Computed values

## C-type dysprosium oxide, substitutional Rh impurity at the Dy site, Wyckoff 8a site, 6-fold coordinated by O, mean neighbour distance 2.28 Å
r2SCAN with HSE06 band edges results
remark: such peaks were too low in GaN
Eem (radiative e⁻ capture, initial charge +1): 2.73 eV

## theta-TaN(0001) terminated by Ta, ordered monolayer of the amine C8H19N (R-NH2 → RNH2*, R = octyl), packing density 5.38 molecules/nm², 2 per supercell
r2SCAN+rVV10 on rev-vdW-DF2 geometries results
remark: this kind of calculation missed its lab check; such changes were mostly too negative
WF shift vs. uncoated substrate: -3.33 eV

## Os [P63/mmc], Ca on Os's site
RPBE on r2SCAN geometries results
remark: not checked against measurements
E_sol(Ca) vs. bulk Ca: 3.39 eV

## acetylacetone (enol) adsorbed on fluorinated monoclinic ZrO2(001), with 7.5 bridging F per nm², molecularly adsorbed at 0.93 per nm²
r2SCAN+rVV10 results
surface deformation energy: 0.28 eV
adsorbate preparation energy: 0.09 eV
adsorbate-slab interaction energy, excluding deformation energies: -1.86 eV
non-local dispersion part of the adsorption energy: -0.45 eV

## clean (110) surface of tantalum, C atom (in C3H9Si; bonded to 3 H and Si, and to Ta of the surface; one of 2 alike) of reacted SiMe3Cl (split into C3H9Si (on Ta) and Cl (on Ta)), adsorbed at an areal density of 0.81/nm²
RPBE ΔSCF on r2SCAN+rVV10 geometries results
remark: not checked against measurements; other products may be lower
work-function-corrected C 1s BE shift (adsorbate-free surface Φ added) relative to C bonded to 3 H and Si in gas-phase TMSCl: -1.49 eV

## NbAl3 [I4/mmm], D022 structure, in shear on (001) along [010], other stresses relaxed
r2SCAN results
length of the most stretched Nb–Al bond at 17.5% shear strain: 3.229 Å
length of the most stretched Nb–Al bond at 21% shear strain: 3.316 Å

## indium zinc oxide (amorphous, 1 In per 1 Zn), metal with a share of the trapped electrons at an O vacancy holding one H (charge -1; with two electrons trapped on metals)
HSE06 on r2SCAN geometries results
remark: such values missed their lab check, which had only other elements; a learned potential made the glass; most sites may ionize in a larger cell; some sites aren't minima in HSE06; most sites are probably less stable than at charge +1
site-averaged magnitude of C_Q for ¹¹⁵In (20 sites with In in that position): 282 MHz
lower end of the range of ¹¹⁵In C_Q magnitudes at 20 indium sites: 60 MHz
maximum magnitude of the ¹¹⁵In quadrupolar coupling constant C_Q over 20 In sites: 552 MHz
1σ dispersion in the magnitude of C_Q (e²qQ/h) for ¹¹⁵In over 20 indium sites: 125 MHz
mean magnitude of the ¹¹⁵In quadrupolar coupling constant C_Q over the 10 sites coordinated by 4 O: 275 MHz
mean magnitude of the ¹¹⁵In quadrupolar coupling constant C_Q over the 4 sites coordinated by 5 O: 184 MHz

## an intermediate of the gas-phase ligand exchange HfHI3 + BH3 → HfH2I2 + BH2I, singlet, with both the old and the new bonds
r2SCAN-D4//ωB97X-D3(BJ) results
remark: not checked against measurements
enthalpy relative to the separated reactants at 298 K: -104.9 kJ mol⁻¹

## Si/Ti-terminated TiSi(210) with O in a subsurface interstitial position, axes b < c < a, the most weakly bound atom of an adsorbed layer of 10.3 O atoms/nm² (10 per cell), with the others left on the surface, most stable site 2.15 to 4.3 Å deep
rev-vdW-DF2 results
perpendicular height of oxygen measured from the outermost atoms of the clean surface: -4.06 Å
O–Ti NN distance: 2.01 Å
O–Si NN distance: 2.29 Å
r(O···O) to the closest other O in the layer: 4.88 Å
net Bader charge of O: -1.32 e

## zinc blende gallium phosphide, P vacancy defect, spin magnetic moments of 1 and 0 μB in charge states 0 and -1, respectively
DD-r2SCAN results
remark: one charge is never the lowest (negative U); such values missed their lab check
vertical transition energy for radiative electron capture, initial charge state 0: 0.42 eV
Franck-Condon photoionization energy for electron release from charge -1: 1.78 eV
classical (Franck-Condon) emission energy for radiative hole capture at charge -1: 0.57 eV
vertical valence-band-to-defect transition energy, initial charge 0: 1.93 eV

## bare Ir(111), band of the bend of CH bonded to two C, Ir and Ru (mixed with the C-C stretch of CH bonded to two C and Ru; wag of CH2 bonded to C and Ir; the highest in wavenumber of 3 such; one mode per cell) at the reacting site after the step Ru(EtCp)2 → C14H17Ru* + H* (Ru(EtCp)2 dissociates at a C-H bond of an ethyl's CH3), 1.0 nm² cell
PBEsol results
remark: not checked against measurements; the product may have lower forms
infrared intensity per cell for polarization perpendicular to the surface: 0.5 km/mol

## gas-phase formation of Sc(CH3)Br2 and Ga(CH3)2Br from ScBr3 and Ga(CH3)3 via ligand exchange
ωB97X-D3(BJ) results
entropy change of the reaction at 298 K and 1 bar: 25.0 J/(mol K)
zero-point vibrational energy contribution to the heat of reaction: -3.5 kJ mol⁻¹